Simulation summary

r2SCAN run on a-InGaZnO4 (low density, 4.75 g/cc), O atom (bonded to 1 In, 1 Ga and 2 Zn; 2.67 Å from the defect) at an O vacancy holding one H (charge +1; as H on metal; the missing O was bonded to 2 In, 1 Ga and 1 Zn; nearest metals Ga at 2.0 Å, In at 2.0 Å, In at 2.5 Å, Zn at 2.8 Å and Zn at 3.5 Å) (remark: not checked against measurements; a learned potential made the glass; without the cell's charged background, about 0.2 eV higher per unit of positive charge; with the core hole its sign may differ) finished: initial-state O 1s core-level binding energy shift relative to the O average in the defect-free film = 0.75 eV, O 1s BE shift (initial state only, same atom, defective minus pristine) = 0.37 eV
r2SCAN run on amorphous Ga2O3, O atom (bonded to 3 Ga; 2.85 Å from the defect) at interstitial H (charge +1; as a hydroxyl; nearest metals Ga at 2.4 Å, Ga at 2.5 Å, Ga at 3.0 Å, Ga at 3.3 Å and Ga at 3.4 Å) (remark: not checked against measurements; a learned potential made the glass; without the cell's charged background, about 0.2 eV higher per unit of positive charge; with the core hole its sign may differ) finished: initial-state O 1s core-level binding energy shift relative to the O average in the defect-free film = 0.05 eV, O 1s BE shift (initial state only, same atom, defective minus pristine) = 0.07 eV